Computed values

* F transfer to the surface (MoF6* → MoF5* + F*) on the Si-terminated (112) slab of tetragonal MoSi2 with a preadsorbed Cl layer of 6.5 atoms nm⁻², supercell area of 1.24 nm²: harmonic transition-state theory on rev-vdW-DF2 (remark: this method missed its lab check on clean surfaces' barriers; the surface itself rearranges; the layer rearranges into a higher form than its reference, and a lower one may exist; may include a further rebuilding of the surface; may be too fast, as any rise to the separated fragments isn't counted) log10 of the rate constant of the forward reaction in s⁻¹ at 200 °C 10.1, log10 of the rate constant of the forward reaction in s⁻¹ at 300 °C 10.5, log10 of the rate constant of the forward reaction in s⁻¹ at 400 °C 10.8
* SiH2Cl2(ads) → SiH2Cl(ads) + Cl(ads) on Si-terminated CoSi2(111) at an EtCp precoverage of 3.4 nm⁻², supercell area of 1.49 nm²: harmonic transition-state theory on rev-vdW-DF2 (remark: this method missed its lab check on clean surfaces' barriers; the layer has a lower arrangement that the search missed; only an estimate, as no saddle converged) log10 of the rate constant of the forward reaction in s⁻¹ at 200 °C -9.3, log10 of the rate constant of the forward reaction in s⁻¹ at 300 °C -5.5, log10 of the rate constant of the forward reaction in s⁻¹ at 400 °C -2.7, common logarithm of the reaction probability per surface collision from the gas phase at 300 °C, layer blocking not included -18.3
* reaction Rh(EtCp)(chd)* → Rh(chd)* + (EtCp)* on Rh(111) precovered with 7.6 CO per nm², 1.57 nm² cell, chd: 1,3-cyclohexadiene: harmonic transition-state theory on r2SCAN+rVV10//rev-vdW-DF2 (remark: the same calculation in rev-vdW-DF2 missed its lab check on clean surfaces' barriers; a lower path may have been missed; DFT didn't follow the whole path; the slab's lower magnetic state isn't used; may be too fast, as any rise to the separated fragments isn't counted) log10 of the rate constant of the forward reaction in s⁻¹ at 200 °C 9.1, log10 of the rate constant of the forward reaction in s⁻¹ at 300 °C 9.5, log10 of the rate constant of the forward reaction in s⁻¹ at 400 °C 9.9
* elementary step Hf(NH)Cl2* → HfCl2* + NH* on HfN(100) with mixed Hf/N termination: harmonic transition-state theory on RPBE//rev-vdW-DF2 log10 of the rate constant of the forward reaction in s⁻¹ at 200 °C -8.1, log10 of the rate constant of the forward reaction in s⁻¹ at 300 °C -4.3, log10 of the rate constant of the forward reaction in s⁻¹ at 400 °C -1.7, log₁₀(k_−1/s⁻¹), reverse step, per site with θ = 1 for each reacting adsorbate, T = 300 °C 5.9
* the reaction WCl6* → WCl5* + Cl* on Si-terminated tetragonal WSi2(112) precovered with 18.5 W per nm², 1.24 nm² cell: harmonic transition-state theory on r2SCAN+rVV10//rev-vdW-DF2 (remark: the same calculation in rev-vdW-DF2 missed its lab check on clean surfaces' barriers; an adsorbed state may be short-lived; it may split as it lands; the layer is metastable; only an estimate, as no saddle converged) log10 of the rate constant of the forward reaction in s⁻¹ at 200 °C 11.5, log10 of the rate constant of the forward reaction in s⁻¹ at 300 °C 11.7, log10 of the rate constant of the forward reaction in s⁻¹ at 400 °C 11.8, log₁₀(k_−1/s⁻¹), reverse step, per site with θ = 1 for each reacting adsorbate, T = 300 °C -31.0
* hydrogen loss from adsorbed CH3CHC (CH3CHC* → CH2CHC* + H*) on the Si/Ti-terminated C54-TiSi2(131) slab with bulk axes a < b < c: harmonic transition-state theory on optB88-vdW//rev-vdW-DF2 (remark: the same calculation in rev-vdW-DF2 missed its lab check on barriers) log10 of the rate constant of the forward reaction in s⁻¹ at 200 °C 9.8, log10 of the rate constant of the forward reaction in s⁻¹ at 300 °C 10.3, log10 of the rate constant of the forward reaction in s⁻¹ at 400 °C 10.7, log₁₀(k_−1/s⁻¹), reverse step, per site with θ = 1 for each reacting adsorbate, T = 300 °C 10.3
* conversion of Ta(CH3O)5(NH)* + H* to Ta(CH3O)4(NH)* + CH3OH* on the N termination of ε-TaN(10-11): harmonic transition-state theory on r2SCAN+rVV10//rev-vdW-DF2 (remark: the same calculation in rev-vdW-DF2 missed its lab check on barriers; a much lower path may exist; further bonds break past the saddle) common logarithm of the rate constant of the forward reaction in s⁻¹ per site, at 200 °C and unit coverages -10.2, common logarithm of the rate constant of the forward reaction in s⁻¹ per site, at 300 °C and unit coverages -6.1, common logarithm of the rate constant of the forward reaction in s⁻¹ per site, at 400 °C and unit coverages -3.2, log₁₀(k_−1/s⁻¹), reverse step, per site with θ = 1 for each reacting adsorbate, T = 300 °C -1.8
* reaction SiCH3* → CH3* + Si* on Ni/Si-terminated NiSi(010) (axes b < a < c): harmonic transition-state theory on optB88-vdW//rev-vdW-DF2 (remark: the same calculation in rev-vdW-DF2 missed its lab check on barriers) log10 of the rate constant of the forward reaction in s⁻¹ at 200 °C 2.6, log10 of the rate constant of the forward reaction in s⁻¹ at 300 °C 4.3, log10 of the rate constant of the forward reaction in s⁻¹ at 400 °C 5.4, log₁₀(k_−1/s⁻¹), reverse step, per site with θ = 1 for each reacting adsorbate, T = 300 °C 5.3
* reaction MoCp2Cl2* → Mo(cyclo[CCHCHCHCH])CpCl2* + H* on Mo(110) precovered with 3.4 C2H5 per nm², supercell area of 1.75 nm²: harmonic transition-state theory on rev-vdW-DF2 (remark: this method missed its lab check on clean surfaces' barriers; an adsorbed state may be short-lived; it may split as it lands; may be too fast, as any rise to the separated fragments isn't counted; further bonds break past the saddle) log10 of the rate constant of the forward reaction in s⁻¹ at 200 °C 13.0, log10 of the rate constant of the forward reaction in s⁻¹ at 300 °C 13.1, log10 of the rate constant of the forward reaction in s⁻¹ at 400 °C 13.1
* the reaction CH3C(CH)OH* → CH3C(CH)O* + H* on Al-terminated NiAl(100): harmonic transition-state theory on r2SCAN+rVV10//rev-vdW-DF2 (remark: the same calculation in rev-vdW-DF2 missed its lab check on barriers) log10 of the rate constant of the forward reaction in s⁻¹ at 200 °C 10.9, log10 of the rate constant of the forward reaction in s⁻¹ at 300 °C 11.2, log10 of the rate constant of the forward reaction in s⁻¹ at 400 °C 11.4, log₁₀(k_−1/s⁻¹), reverse step, per site with θ = 1 for each reacting adsorbate, T = 300 °C -4.5
* reaction H2* + Cl* → HCl* + H* on Al-terminated RuAl(100) precovered with 5.6 Cl per nm², supercell area of 1.07 nm²: harmonic transition-state theory on optB88-vdW//rev-vdW-DF2 (remark: the same calculation in rev-vdW-DF2 missed its lab check on clean surfaces' barriers; the search may have missed a lower arrangement of the layer) common logarithm of the rate constant of the forward reaction in s⁻¹ per site, at 200 °C and unit coverages 0.5, common logarithm of the rate constant of the forward reaction in s⁻¹ per site, at 300 °C and unit coverages 2.6, common logarithm of the rate constant of the forward reaction in s⁻¹ per site, at 400 °C and unit coverages 4.0
* the reaction Al(C2H5)I2* → AlI2* + C2H5* on Al/Cu-terminated η2-CuAl(001) (axes b < c < a): harmonic transition-state theory on RPBE//rev-vdW-DF2 log10 of the rate constant of the forward reaction in s⁻¹ at 200 °C 5.9, log10 of the rate constant of the forward reaction in s⁻¹ at 300 °C 7.0, log10 of the rate constant of the forward reaction in s⁻¹ at 400 °C 7.8, log₁₀(k_−1/s⁻¹), reverse step, per site with θ = 1 for each reacting adsorbate, T = 300 °C 8.8, log10 of the reaction probability per incident gas molecule at 300 °C -0.4
* AlH(CH3)Cl(ads) → Al(CH3)Cl(ads) + H(ads) on Al/Cu-terminated θ-CuAl2(101): harmonic transition-state theory on r2SCAN+rVV10//rev-vdW-DF2 (remark: the same calculation in rev-vdW-DF2 missed its lab check on barriers) log10 of the rate constant of the forward reaction in s⁻¹ at 200 °C 13.0, log10 of the rate constant of the forward reaction in s⁻¹ at 300 °C 13.1, log10 of the rate constant of the forward reaction in s⁻¹ at 400 °C 13.1, log₁₀(k_−1/s⁻¹), reverse step, per site with θ = 1 for each reacting adsorbate, T = 300 °C 10.0, log10 of the reaction probability per incident gas molecule at 300 °C 0.0
* reaction Ir(MeCp)(chd)* → Ir(chd)* + (MeCp)* on Ir(111) precovered with 7.4 O per nm², 1.61 nm² cell, chd: 1,3-cyclohexadiene: harmonic transition-state theory on r2SCAN+rVV10//rev-vdW-DF2 (remark: the same calculation in rev-vdW-DF2 missed its lab check on clean surfaces' barriers; an adsorbed state may be short-lived; the path may rise further; only an estimate, as no saddle converged; may be too fast, as any rise to the separated fragments isn't counted) log10 of the rate constant of the forward reaction in s⁻¹ at 200 °C 2.1, log10 of the rate constant of the forward reaction in s⁻¹ at 300 °C 4.0, log10 of the rate constant of the forward reaction in s⁻¹ at 400 °C 5.3
* the reaction ZrHCl3* + H* → ZrCl3* + H2* on Al-terminated D023-ZrAl3(110): harmonic transition-state theory on RPBE//rev-vdW-DF2 (remark: a stray imaginary mode, so a lower structure may lie near; no saddle was found on the path) common logarithm of the rate constant of the forward reaction in s⁻¹ per site, at 200 °C and unit coverages 7.6, common logarithm of the rate constant of the forward reaction in s⁻¹ per site, at 300 °C and unit coverages 9.4, common logarithm of the rate constant of the forward reaction in s⁻¹ per site, at 400 °C and unit coverages 10.7
* the reaction HCOOH* → HCO* + OH* on Ru(0001) precovered with 1.3 (Cp) per nm², 1.59 nm² cell: harmonic transition-state theory on optB88-vdW//rev-vdW-DF2 (remark: the same calculation in rev-vdW-DF2 missed its lab check on clean surfaces' barriers) log10 of the rate constant of the forward reaction in s⁻¹ at 200 °C 10.3, log10 of the rate constant of the forward reaction in s⁻¹ at 300 °C 10.6, log10 of the rate constant of the forward reaction in s⁻¹ at 400 °C 10.9
* formation of SiHBr* and H* from adsorbed SiH2Br on (010)-oriented ScSi with Sc/Si surface termination (Miller indices for c < a < b): harmonic transition-state theory on optB88-vdW//rev-vdW-DF2 (remark: the same calculation in rev-vdW-DF2 missed its lab check on barriers; a bond is so stretched that an adsorbate may be little more than its pieces; the saddle has no imaginary mode on a rigid slab) log10 of the rate constant of the forward reaction in s⁻¹ at 200 °C 5.9, log10 of the rate constant of the forward reaction in s⁻¹ at 300 °C 7.2, log10 of the rate constant of the forward reaction in s⁻¹ at 400 °C 8.0
* Ni(CH2CHCH2)2* → Ni(CH2CHCH2)(CH2CHCH)* + H* on Si-terminated NiSi2(111) with 7.8 H nm⁻² preadsorbed, supercell area of 1.15 nm²: harmonic transition-state theory on optB88-vdW//rev-vdW-DF2 (remark: the same calculation in rev-vdW-DF2 missed its lab check on clean surfaces' barriers; the layer rearranges into a higher form than its reference, and a lower one may exist; the barrier may be too high, as the path starts above the reactants' lowest state; may be too fast, as any rise to the separated fragments isn't counted) log10 of the rate constant of the forward reaction in s⁻¹ at 200 °C -5.6, log10 of the rate constant of the forward reaction in s⁻¹ at 300 °C -2.3, log10 of the rate constant of the forward reaction in s⁻¹ at 400 °C -0.1
* reaction Zr(MeCp)2(CH3)* → Zr(MeCp)2* + CH3* on Si-terminated ZrSi2(021) (axes c < a < b): harmonic transition-state theory on optB88-vdW//rev-vdW-DF2 (remark: the same calculation in rev-vdW-DF2 missed its lab check on barriers; the barrier may be too low, as DFT didn't follow the whole path) log10 of the rate constant of the forward reaction in s⁻¹ at 200 °C 8.4, log10 of the rate constant of the forward reaction in s⁻¹ at 300 °C 9.3, log10 of the rate constant of the forward reaction in s⁻¹ at 400 °C 9.9, log₁₀(k_−1/s⁻¹), reverse step, per site with θ = 1 for each reacting adsorbate, T = 300 °C -1.6
* CHOH* → HCO* + H* on the Al-terminated Ni2Al3(10-11) surface: harmonic transition-state theory on optB88-vdW//rev-vdW-DF2 (remark: the same calculation in rev-vdW-DF2 missed its lab check on barriers) log10 of the rate constant of the forward reaction in s⁻¹ at 200 °C 7.6, log10 of the rate constant of the forward reaction in s⁻¹ at 300 °C 8.5, log10 of the rate constant of the forward reaction in s⁻¹ at 400 °C 9.2, log₁₀(k_−1/s⁻¹), reverse step, per site with θ = 1 for each reacting adsorbate, T = 300 °C -6.8
* the reaction CoCl2* + H* → CoCl* + HCl* on Al/Co-terminated CoAl(110) precovered with 6.6 H per nm², 0.91 nm² cell: harmonic transition-state theory on r2SCAN+rVV10//rev-vdW-DF2 (remark: the same calculation in rev-vdW-DF2 missed its lab check on clean surfaces' barriers; the energy of spin polarization is rev-vdW-DF2's; only an estimate, as no saddle converged; the slab's lower magnetic state isn't used) common logarithm of the rate constant of the forward reaction in s⁻¹ per site, at 200 °C and unit coverages -2.0, common logarithm of the rate constant of the forward reaction in s⁻¹ per site, at 300 °C and unit coverages 0.7, common logarithm of the rate constant of the forward reaction in s⁻¹ per site, at 400 °C and unit coverages 2.7, log₁₀(k_−1/s⁻¹), reverse step, per site with θ = 1 for each reacting adsorbate, T = 300 °C 11.5
* the reaction TiCl4* + H* → TiCl3* + HCl* on Al-terminated γ-TiAl(110) precovered with 8.8 H per nm², 1.37 nm² cell: harmonic transition-state theory on r2SCAN+rVV10//rev-vdW-DF2 (remark: the same calculation in rev-vdW-DF2 missed its lab check on clean surfaces' barriers; the energy of spin polarization is rev-vdW-DF2's; the barrier may be too high, as the path starts above the reactants' lowest state; the layer rearranges into a higher form than its reference, and a lower one may exist; only an estimate, as no saddle converged; the slab's lower magnetic state isn't used; may be too fast, as any rise to the separated fragments isn't counted) common logarithm of the rate constant of the forward reaction in s⁻¹ per site, at 200 °C and unit coverages -15.1, common logarithm of the rate constant of the forward reaction in s⁻¹ per site, at 300 °C and unit coverages -10.0, common logarithm of the rate constant of the forward reaction in s⁻¹ per site, at 400 °C and unit coverages -6.4
* the reaction Si2H6* → SiH3SiH2* + H* on Si-terminated IrSi(011) (axes b < a < c) precovered with 2.5 CH2CHCH2 per nm², 1.57 nm² cell: harmonic transition-state theory on optB88-vdW//rev-vdW-DF2 (remark: the same calculation in rev-vdW-DF2 missed its lab check on clean surfaces' barriers; it may split as it lands; the saddle has no imaginary mode on a rigid slab; the saddle is mainly another motion than the bond's breaking) log10 of the rate constant of the forward reaction in s⁻¹ at 200 °C 10.0, log10 of the rate constant of the forward reaction in s⁻¹ at 300 °C 10.2, log10 of the rate constant of the forward reaction in s⁻¹ at 400 °C 10.4
* reaction MoI2* + H* → MoI* + HI* on Si-terminated Mo5Si3(110): harmonic transition-state theory on RPBE//rev-vdW-DF2 (remark: the path's real top is probably higher; only an estimate, as no saddle converged) common logarithm of the rate constant of the forward reaction in s⁻¹ per site, at 200 °C and unit coverages -12.5, common logarithm of the rate constant of the forward reaction in s⁻¹ per site, at 300 °C and unit coverages -7.9, common logarithm of the rate constant of the forward reaction in s⁻¹ per site, at 400 °C and unit coverages -4.6, log₁₀(k_−1/s⁻¹), reverse step, per site with θ = 1 for each reacting adsorbate, T = 300 °C 13.1